{"compound": "Cd2PI", "space_group": "P3m1, No. 156", "system": "ε_[11-20] = +3%, uniaxial", "method": "DFT-r2SCAN", "calculated direct band gap [eV]": 0.315}